## MnAl2Te4 (space group I-4, #82)
r2SCAN meta-GGA results
enthalpy of formation: -0.6 eV/atom

## cubic Ca2Si, compare: structure
RPBE against the same structure results
relative energy ΔE_RPBE with respect to the trial's reported lower-energy structure: 1 meV atom⁻¹